Simulation summary

Compound & Space group & System & Theory & Remark & Result \\
\hline
gas-phase conversion of RhCl₃ to Rh(SiCl₃)Cl₂ via silylation by Si₂Cl₆ with release of SiCl₄ & - & - & PBE0-D3(BJ) on a saddle from the learned potential OrbMol-v2 & not checked against measurements; DFT didn't confirm this saddle; a ground state's spin is unsure & singlet transition-state energy without ZPE relative to the free reactants 66.4 kJ mol⁻¹ \\
glassy Ga$_{2}$O$_{3}$ & - & O atom (of those within 4 Å) whose 1s level changes most at an O vacancy (charge +2) & r2SCAN with half a core hole & such values missed their lab check; a learned potential made the glass; some sites aren't minima in HSE06; some sites include a lasting rearrangement of the glass & centre of gravity of the oxygen K-edge absorption spectrum over 528–548 eV, with 1 eV broadening and calibration to the measured peak of ZnO, averaged across 39 sites 539.18 eV; min E$_{centroid}$ across 39 sites for O K-edge XAS (528–548 eV, 1 eV broadening, calibrated on the measured ZnO peak) 538.68 eV; centroid energy E$_{c}$ of the O K-edge X-ray absorption spectrum (integration window 528–548 eV, 1 eV broadening, measured ZnO peak as energy calibrant, largest value for 39 sites) 539.62 eV; 1σ(E$_{centroid}$) for O K-edge XAS over 39 sites 0.24 eV; center of gravity of the O K-edge absorption from 528 to 548 eV (mean of the 34 sites coordinated to 3 Ga, 1 eV broadening, energy scale calibrated to the measured ZnO peak) 539.21 eV; center of gravity of the O K-edge absorption from 528 to 548 eV (mean of the 3 sites coordinated to 4 Ga, 1 eV broadening, energy scale calibrated to the measured ZnO peak) 538.95 eV \\
gaseous WCl4Br & - & name: bromotetrachlorotungsten & CCSD(T)//ωB97X-D3(BJ) & not checked against measurements & first vertical ionization energy 8.58 eV; adiabatic ionization potential 8.53 eV; electron affinity at the fixed neutral geometry 3.17 eV; electron affinity (adiabatic) 3.50 eV; anion vertical detachment energy 3.64 eV \\
(101) surface of α-cristobalite SiO$_{2}$ with 4.9 F/nm² & - & ligand transfer F* + GaCl3 → Cl* + GaFCl2, which hands Cl to a top Si atom (originally bonded to 3 O and 1 F), simulation cell with a 1.63 nm² cross-section parallel to the surface & transition-state theory on ωB97M-V//r2SCAN+rVV10 & r2SCAN+rVV10 missed its lab check on barriers; a higher saddle may lie on the way; the products lie above the transition state & log10 of the reaction rate per free site (s⁻¹) from the gas at 1 Torr and 150 °C -8.7; log10 of the reaction rate per free site (s⁻¹) from the gas at 1 Torr and 250 °C -6.9; log10 of the reaction rate per free site (s⁻¹) from the gas at 1 Torr and 350 °C -5.6; log10 of the kinetic constant in s⁻¹ for the adsorbed molecule passing over the barrier at 150 °C -2.9; log10 of the kinetic constant in s⁻¹ for the adsorbed molecule passing over the barrier at 250 °C -0.1; log10 of the kinetic constant in s⁻¹ for the adsorbed molecule passing over the barrier at 350 °C 1.9 \\
beryllium-doped ZrO$_{2}$ in the polar Pca2_1 phase, Be on 3.12% of cation sites with compensating V_O on 1.56% of O sites & - & (001) film, -2% biaxial strain, one Zr$_{31}$BeO$_{63}$ SQS, lowest-barrier unconstrained switching path found, 32 f.u. & r2SCAN+rVV10 & not checked against measurements & polarisation switching barrier 19.0 meV per formula unit \\
adsorbate-free Pt(111) & - & B atom (in B2H3; bonded to 2 H and B, and to 2 Pt of the surface; one of 2 alike) of reacted B2H6 (split into B2H3 (on Pt) and 3 × H (on Pt)), adsorption density 0.94 nm⁻² & PBEsol ΔSCF on r2SCAN+rVV10 geometries & its lab check passed, but had no case like this; other products may be lower & B 1s core-level binding energy (CLBE, Fermi-level reference, aligned to one measured peak) 189.07 eV \\
argutite (GeO$_{2}$) & - & rhodium on the germanium site (Rh$_{\mathrm{Ge}}$) & DD-RSH-CAM & - & d$_{min}$(Rh–O), q = +1 1.90 angstrom; Rh off-site displacement, q = +1 0.00 angstrom; d$_{min}$(Rh–O), q = 0 1.93 angstrom; Rh off-site displacement, q = 0 0.00 angstrom; d$_{min}$(Rh–O), q = -1 1.98 angstrom; Rh off-site displacement, q = -1 0.00 angstrom \\
H in-diffusion at the ferromagnetic Co(0001) surface & - & H adlayer of 10.5 atoms nm⁻² (5 per cell), least tightly bound atom moving from its most stable site on the surface into the most stable site in the top 2.15 Å, others staying on the surface, no tunneling & BEEF-vdW + harmonic transition-state theory on rescaled rev-vdW-DF2 geometries and vibrations & not checked against measurements & log₁₀ rate constant (s⁻¹) at 200 °C 4.5; log₁₀ rate constant (s⁻¹) at 300 °C 6.0; log₁₀ rate constant (s⁻¹) at 400 °C 7.1 \\
the aqueous cleavage of the Si-N bond of Si(OH)3-NHSiH3 (a cluster model of silicon nitride) by HF2⁻ & - & 2 further explicit waters, etchant at 1 mol/L, an alternative to the lowest path found, associative path & LC-ωPBE-D3(BJ)/SMD//B3LYP-D4 & this method missed its lab check; ωB97M-V's Si-N barriers are far below those from measured etch rates & Gibbs energy of activation at 25 °C taken as the largest increase from the reactants or any preceding minimum 63.5 kJ mol⁻¹ \\
Ga3AlP4 & P-43m & Co on Al's site, an ordered alloy & r2SCAN with HSE06 band edges & this method missed its lab check & highest stable defect charge state 1 e \\
the third transition state in the aqueous cleavage of the Ga-As bond of Ga(OH)2(H2O)-AsH2 (a cluster model of GaAs) by HCl & - & 3 further explicit waters, etchant at 1 mol/L, its parts already together, a path on which the metal first binds the new group; at this point: Ga-As breaks & ωB97M-V/SMD//B3LYP-D4 & - & Wiberg bond order between the central Ga and the leaving As 0.27; IAO charge on the central Ga atom 1.12 e; IAO charge on the leaving As 0.22 e \\
gas-phase oxidative addition Cu(hfac) + CH3OH → CuH(CH3O)(hfac) & - & hfac: hexafluoroacetylacetonate & PW6B95-D3(BJ)//ωB97X-D3(BJ) & the same calculation in ωB97M-V missed its lab check on activation energies; the saddle lies below the product & Δ‡H at 298 K (singlet PES, referenced to separated reactants) 119.5 kJ mol⁻¹ \\
amorphous phase of In-Ga-Zn-O with 2:1:3 cation stoichiometry & - & Zn atom (bonded to 4 O at 1.92 to 2.05 Å), undefected host, quenched structure no. 3 & r2SCAN with semicore states & such values missed their lab check; a learned potential made the glass; the sign means little, as η is near 1 & zinc-67 quadrupolar coupling C_Q -18.6 MHz \\
the aqueous cleavage of the Sc-O bond of Sc(OH)2(H2O)-OSi(OH)3 (a cluster model of a silicate of Sc) by H2O2 (keeping its O-O bond) & - & 3 further explicit waters, etchant at 1 mol/L, an alternative to the lowest path found, a path on which the metal first binds the new group & PBE0-D3(BJ)/SMD//B3LYP-D4 & this method missed its lab check; rough, as a constrained structure stands in for a saddle; the metal has fewer neighbors than in many solids, so may react far more easily than its film; the metal may hold too few waters; ωB97M-V's barriers on metals are below measured ones; forms with a further bridge, which can be much lower, were left out & Gibbs energy of activation at 25 °C taken as the largest increase from the reactants or any preceding minimum 49.4 kJ mol⁻¹ \\
a C dangling bond (backed by three Si, a C adatom over a second-layer C) with added H near the interface of nitrided SiO2 on the polar faces of 4H-SiC & - & 0.4 Å into the amorphous SiO2 from interface 1, the Si face, (0001), of 4H-SiC against nitrided SiO2 & HISS & one site in one model; a lower structure may be missing; the same calculation in HSE06 missed its lab check & reaction energy of defect passivation against molecular H$_{2}$, with the Fermi level half the band gap above the 4H-SiC valence band edge (positive if endothermic, negative if exothermic) -1.34 eV \\
Si$_{3}$H$_{8}$* → SiH$_{3}$SiHSiH$_{3}$* + H* on Br-precovered, Si-terminated tetragonal MoSi$_{2}$(112) (6.5 Br/nm²) & - & 1.24 nm² of surface per periodic cell & RPBE//rev-vdW-DF2 & the surface itself rearranges; the layer has a lower arrangement that the search missed; the layer rearranges into a higher form than its reference, and a lower one may exist; the reactant is unbound in this method, so this means little & E$_{a}$ from the adsorbed reactant 2.25 eV \\
a shorted capacitor of polar (Pca21) Hf0.5Zr0.5O2 (001) between Mo(110) electrodes & - & 8 cation planes thick, ordered alloy, bcc Mo strained to fit the film, single domain, polarization counted from cubic fluorite, with Ge in place of all the outermost cations at its top interface, at the top electrode & PBEsol with a finer k-mesh on r2SCAN+rVV10 geometries & the same calculation in r2SCAN+rVV10 missed its lab check; an interface reacted; includes any change in the interface's bonding & change in electron barrier height on polarisation reversal (pointing away from the electrode minus towards it) 1.50 eV \\
sigma-9 (221)[1$\bar{1}$0] symmetric tilt grain boundary in bcc Mo containing Ar & - & one impurity atom per 0.89 nm² & DFT-r2SCAN & this method missed its lab check & solute binding energy at the most stable site relative to a substitutional site in bulk Mo, negative if bound -2.85 eV \\
Ti$_{2}$AlC & P6$_{3}$/mmc & nickel on the carbon site (Ni$_{\mathrm{C}}$) & PBEsol on r2SCAN geometries & not checked against measurements & heat of solution of nickel (references: bulk Ni, diamond-phase carbon) 3.11 eV \\
antipolar orthorhombic (Pbca) ZrO$_{2}$ co-doped with 6.25 cat.% Mg and 6.25 cat.% Mo & - & relaxed lattice parameters and positions (zero stress), one Zr$_{28}$Mg$_{2}$Mo$_{2}$O$_{64}$ SQS, no configurational averaging & DFT-r2SCAN & not checked against measurements & energy difference from the polar Pca2_1 phase, E − E(Pca2_1) -0.1 meV per formula unit \\
amorphous In-Zn oxide (In:Zn = 1:1) & - & O atom (of those within 4 Å) whose 1s level changes most at an O vacancy holding one H (charge +1) & LAK ΔSCF on r2SCAN geometries & not checked against measurements; a learned potential made the glass; some sites aren't minima in HSE06; some sites include a lasting rearrangement of the glass & O 1s XPS BE shift variability between sites (1 SD, n = 21) 0.23 eV \\
SiH$_{3}$Cl* → SiH$_{3}$* + Cl* on the Si-terminated NiSi$_{2}$(111) surface with 1.7 PF$_{3}$/nm² preadsorbed & - & 1.15 nm² of surface per periodic cell & harmonic transition-state theory on r2SCAN+rVV10//rev-vdW-DF2 & the same calculation in rev-vdW-DF2 missed its lab check on clean surfaces' barriers; any barrier to entering the layer is left out; only an estimate, as no saddle converged & log10(s$_{r}$) at 300 °C, with s$_{r}$ the reactive sticking coefficient without blocking by the layer -4.9 \\
GaN & - & hydrogen-manganese pair (H$_{\mathrm{i}}$–Mn$_{\mathrm{Ga}}$), charge +1, spin 2, about Cs symmetry, nucleus: Ga with 4 N at 1.94 to 1.97 Å, 3.34 Å from the atom with the most spin, mean of 2 alike & DFT-HSE06 & - & ⁶⁹Ga quadrupolar coupling constant C$_{Q}$ 7.23 MHz; EFG asymmetry parameter η 0.53; Voronoi atomic spin population ρ 0.009 electrons; N$_{s}$↑ − N$_{s}$↓ in the atom's PAW sphere 0.004 electrons; p-orbital spin population in the atom's PAW sphere 0.006 electrons \\
amorphous In-Ga-Zn oxide (In:Ga:Zn = 10:1:1) & - & O atom (bonded to 2 In and 1 Ga; 3.47 Å from the defect) at interstitial H (charge -1; as a hydroxyl; nearest metals Ga at 2.5 Å, In at 2.7 Å, In at 2.9 Å, In at 2.9 Å and In at 2.9 Å) & DFT-r2SCAN & such values missed their lab check; a learned potential made the glass; metals trap two of the electrons, and in HSE06 such forms are almost never as stable as charge +1 & ¹⁷O quadrupolar coupling constant C_Q 3.77 MHz; EFG asymmetry parameter η 0.46 \\
Nb-doped MgZnO$_{2}$ (Pmc2₁) with 3.12% of the Mg sites replaced by Nb (6.6×10²⁰ cm⁻³) & - & non-SOC calculation, ordered alloy host at its undoped r2SCAN lattice constants, periodic neutral impurity array & DFT-r2SCAN & not checked against measurements & electron–dopant scattering potential (rms matrix element × cell volume) for states 0.56 Å⁻¹ apart and 0.78 eV from the band edge 65 eV Å³ \\
Mg replacing Ga near the interface of an amorphous HfO$_{2}$ layer on amorphous InGa$_{3}$Zn$_{2}$O$_{8}$ & - & within a-InGa$_{3}$Zn$_{2}$O$_{8}$, 0.5 Å beyond interface 2, first shell of 4 O & DFT-r2SCAN & one site in one model; a metastable level in HSE06; the same calculation in HSE06 missed its lab check & ε(0/-1) − E$_{VBM}$, a-InGa$_{3}$Zn$_{2}$O$_{8}$ 0.24 eV \\
Hf$_{2}$Si$_{2}$O$_{5}$N$_{2}$ with an amorphous structure & - & reaction Hf-N + HCl → Hf-Cl + H-N of one molecule with one Hf-N bond, attack on Hf bonded to 3 O and 2 N, at one 2.12 Å bond chosen for a low-energy TS, the leaving N linked to 1 Si and 2 Hf with angles of 99° and 135° to that bond & r2SCAN+rVV10 & this method missed its lab check on reaction energies; a learned potential made the glass; the search is unsure in glasses with a metal; the attacked bond doesn't fully break & ΔG of reaction at 25 °C, 1 bar per gas 0.52 eV; ΔG of reaction at 400 °C, 1 bar per gas 1.10 eV; ΔG of reaction at 900 °C, 1 bar per gas 1.85 eV \\
θ-TaN(0001), with a full layer of NH in the places of the next N & - & Hf atom (in C6H18HfN3; bonded to 3 N, and to 3 N of the surface) of the adsorbed product of the step N-H* + Hf(NMe2)4 → N-Hf(NMe2)3* + HNMe2, adsorption density 1.12 nm⁻² & RPBE ΔSCF on r2SCAN+rVV10 geometries & not checked against measurements; an idealized termination; the program warned about the relaxation's electronic state; the slab is probably too thin, so it may be 0.4 eV off; the product may have lower forms; less sure for a transition metal in a compound & ΔBE Hf 4f7/2 + φ (ref. Hf bonded to 4 N in gaseous Hf(NMe2)4, φ of the adsorbate-free surface) -2.29 eV \\
Cu & Fm$\bar{3}$m & calcium diffusion via vacancies, Cu-site substitutional–vacancy pair, vacancy also on the Cu site & DFT-r2SCAN & - & q$_{Bader}$(Ca) at the transition state 1.23 e; μ(Ca) at the transition state 0 μ_B; V$_{rel}$ (saddle point) 12.1 Å³; shortest Ca–Cu separation in the transition-state geometry 2.60 angstrom \\
Ge at the coincidence interface of Ru(0001) with β-Si3N4(0001) & - & one solute atom per 1.58 nm², matched at 25:3 surface cells, rotated by 30°, Si3N4 strained by 2.6% and 2.6% & DFT-r2SCAN & this method missed its lab check; an idealized interface, with no sites tried inside the Si3N4; the fracture surfaces are metastable; includes a transfer of charge that parted faces wouldn't have & Rice-Wang change in work of separation per solute atom, solute on the Si$_{3}$N$_{4}$ fracture surface (negative if embrittling) 1.08 eV; change in work of separation per unit area, solute on the Si$_{3}$N$_{4}$ fracture surface 0.11 J/m^2 \\
4H-SiC & P63mc & Ti on Si's site next to interstitial C, 4H polytype, charge -1, spin 1/2, on the quasi-cubic site of Si, about Cs symmetry, nucleus: Ti with 5 C at 1.91 to 2.09 Å, part of the defect, 1.91 Å from the atom with the most spin & DFT-HSE06 & transition-metal guests' couplings missed their lab check; the orbital term is left out, and may be large & dipolar hyperfine constant T for ⁴⁷Ti (A∥ = a$_{iso}$ + 2T) 2.17 MHz \\
titanium interstitial in amorphous AlN & - & q = 0, average of the lowest-energy sites of the cells & HSE06 on r2SCAN geometries & not checked against measurements; a learned potential made the glass & solution energy relative to an isolated Ti atom -3.47 eV \\